First-principles data

We ran SevenNet-0 (machine-learned potential) on Ga substituting for Si (10-fold site) in Ta5Si3 [Fmmm] (1 in 12) and found that its substitution energy is 0.77 eV.
When a (0001) slab of alpha-Ti (20.9-Å-thick slab) is calculated with r2SCAN, the density of states within about 0.2 eV of the Fermi level is 1.209 states/eV per atom.
When a neutral As vacancy (site 4 of 4) in GaAl4As4Sb [Cm] (30-atom cell, from the pure elements) is calculated with PBEsol+D3 (remark: doubtful: it includes the strain energy of another functional's geometry), the formation energy is 3.75 eV.
Measurements on bulk ZrOs2 (C14, P63/mmc) find a band gap of 0 eV (a metal, no gap). We ran LDA on a (10-10) slab of C14 ZrOs2 (9.0-Å-thick slab) and found that its calculated band gap is 0.00 eV.
When a neutral As-site vacancy in B1 LaAs (supercell size: 32 atoms, chemical potential limit: La-rich) is calculated with r2SCAN, the formation energy is 0.07 eV.
When a (010) slab of GeSiN2O [Cm, no. 8] (8.9-Å-thick slab) is calculated with PBEsol, the ionization potential is 6.58 eV.
We ran PBE on a (11-20) slab of ordered ZnS0.5Te0.5 [R3m, no. 160] (8.1-Å-thick slab) and found that its electron affinity is 3.26 eV.
When LaYGa2O6 [I-42m] is calculated with PBEsol, the hole mass (harmonic mean over directions) is 0.848 m_e and the highest zone-centre vibration of the computed cell is 727.8 cm⁻¹.
When Ti replacing Sc in La3ScGe3 [P-6m2, no. 187] (1 out of 4) is calculated with PET-OMat-S (machine-learned potential), the substitution energy is 0.61 eV.
When the (11-20) surface of Cd2Zn3S4Se [R3m] (4.0 Å film) is calculated with LDA, the ionization potential is 6.36 eV.
When CrBO3 [R-3c, no. 167] is calculated with r2SCAN, the calculated widest gap near the Fermi level is 2.409 eV and the calculated gap between filled and empty levels is 2.409 eV.
When a neutral In-site vacancy (site 3 of 3) in ordered Sc0.5In0.5N [Amm2, no. 38] (24-atom host supercell) is calculated with SCAN (remark: doubtful: the moment doesn't fit the electron count, so bands are partly filled on this k-mesh), the net spin moment of the cell is 2.844 μB and the largest spin moment on one atom is 0.356 μB.